Crystal	Space group	System	Method	Formation energy [eV]
ZrNb2N3	R32	neutral Nb vacancy (site 1 of 2), 48-atom cell, from the pure elements	DFT (PBEsol)	3.5